Simulation summary

CaVTeO₆ (P3̄1c) / DFT (r2SCAN) / ΔEf: -2.2 eV atom⁻¹